Formula & Symmetry & Functional & Result \\
\hline
triclinic IrFeAc$_2$O$_8$ & P$\bar{1}$ & r2SCAN+U & electron density-of-states effective mass 6.2 m₀; CB effective density of states at 300 K 3.9e+20 cm⁻³; energy separation to the next conduction band of the same spin 0.05 eV; hole eff. mass 3.4 m₀; density of states effective mass of holes 3.2 m₀; N$_v$ at 300 K 1.5e+20 cm⁻³ \\
monoclinic PaScCa$_2$N$_4$ & P2/m & DFT (r2SCAN) & electron density-of-states effective mass 0.67 m₀; CB effective density of states at 300 K 1.4e+19 cm⁻³; splitting between the lowest and second-lowest conduction bands 0.95 eV; hole eff. mass 1.1 m₀; density of states effective mass of holes 1.2 m₀; N$_v$ at 300 K 3.4e+19 cm⁻³ \\
monoclinic Tb(CH$_3$ON)$_2$(HCO$_2$)$_3$ & C2 & DFT (r2SCAN) & electron density-of-states effective mass 10 m₀; CB effective density of states at 300 K 8.3e+20 cm⁻³; splitting between the lowest and second-lowest conduction bands 0.06 eV; hole eff. mass 5.7 m₀; density of states effective mass of holes 5.8 m₀; N$_v$ at 300 K 3.5e+20 cm⁻³ \\
Mg30ZnCoO32 & P4/mmm & r2SCAN+U & electron density-of-states effective mass 14 m₀; CB effective density of states at 300 K 1.3e+21 cm⁻³; energy separation to the next conduction band of the same spin 1.09 eV; separation between E$_c$↑ and E$_c$↓ 1.05 eV; density of states effective mass of holes 17 m₀; N$_v$ at 300 K 1.7e+21 cm⁻³ \\
monoclinic C$_{12}$H$_{14}$CuN$_4$O$_5$ & C2 & r2SCAN+rVV10 & electron density-of-states effective mass 21 m₀; CB effective density of states at 300 K 2.4e+21 cm⁻³; energy separation to the next conduction band of the same spin 1.53 eV; hole eff. mass 28 m₀; density of states effective mass of holes 15 m₀; N$_v$ at 300 K 1.5e+21 cm⁻³ \\
monoclinic InAg$_2$Cl$_5$ & Cm & r2SCAN+rVV10 & electron density-of-states effective mass 0.44 m₀; CB effective density of states at 300 K 7.2e+18 cm⁻³; splitting between the lowest and second-lowest conduction bands 1.04 eV; hole eff. mass 2.3 m₀; density of states effective mass of holes 3.1 m₀; N$_v$ at 300 K 1.4e+20 cm⁻³ \\
tetragonal Mn$_2$TlRb$_2$Cl$_7$ & I4/mmm & r2SCAN+U+rVV10 & electron density-of-states effective mass 3.5 m₀; CB effective density of states at 300 K 1.6e+20 cm⁻³; energy separation to the next conduction band of the same spin 0.00 eV; hole eff. mass 7.0 m₀; density of states effective mass of holes 7.9 m₀; N$_v$ at 300 K 5.6e+20 cm⁻³ \\
monoclinic C$_{12}$H$_{12}$N$_4$ & P2$_1$/c & r2SCAN+rVV10 & electron density-of-states effective mass 5.2 m₀; CB effective density of states at 300 K 3e+20 cm⁻³; splitting between the lowest and second-lowest conduction bands 0.00 eV; density of states effective mass of holes 30 m₀; N$_v$ at 300 K 4.1e+21 cm⁻³; valence-band separation E$_{v1}$ − E$_{v2}$ 0.00 eV \\
triclinic W$_2$CuNdO$_8$ & P$\bar{1}$ & DFT (r2SCAN) & electron density-of-states effective mass 2.8 m₀; CB effective density of states at 300 K 1.2e+20 cm⁻³; splitting between the lowest and second-lowest conduction bands 0.53 eV; hole eff. mass 4.3 m₀; density of states effective mass of holes 4.1 m₀; N$_v$ at 300 K 2.1e+20 cm⁻³ \\
trigonal MgSiTeO$_6$ & P$\bar{3}$1c & DFT (r2SCAN) & electron density-of-states effective mass 0.53 m₀; CB effective density of states at 300 K 9.7e+18 cm⁻³; splitting between the lowest and second-lowest conduction bands 0.55 eV; hole eff. mass 5.3 m₀; density of states effective mass of holes 17 m₀; N$_v$ at 300 K 1.7e+21 cm⁻³ \\
GaCrF4 & C2/c & r2SCAN+U & electron density-of-states effective mass 3.6 m₀; CB effective density of states at 300 K 1.7e+20 cm⁻³; energy separation to the next conduction band of the same spin 0.40 eV; hole eff. mass 1.8 m₀; density of states effective mass of holes 3.8 m₀; N$_v$ at 300 K 1.8e+20 cm⁻³ \\
LiNiPt2O6 & C2/m & r2SCAN+U & electron density-of-states effective mass 3.8 m₀; CB effective density of states at 300 K 1.9e+20 cm⁻³; energy separation to the next conduction band of the same spin 1.75 eV; hole eff. mass 3.6 m₀; density of states effective mass of holes 6.3 m₀; N$_v$ at 300 K 3.9e+20 cm⁻³ \\